First-principles data

hydroxylated α-cristobalite SiO$_{2}$(101) (single silanols, 4.9 OH/nm²), band of the rock of CH2 bonded to C and N (mixed with the rock of CH3 bonded to C; the lower in wavenumber of 2 such; 2 modes per cell) at the reacting site after the step O-SiMe3* + SiH2(NEt2)2 → O-SiH2(NEt2)* + SiMe3(NEt2) (earlier: SiMe3(NMe2) binds at O-H and loses NMe2 as HNMe2), 1.6 nm² cell
functional: rev-vdW-DF2
remark: such values missed their lab check in r2SCAN+rVV10; the product may have lower forms
harmonic wavenumber (intensity-weighted mean): 766 cm-1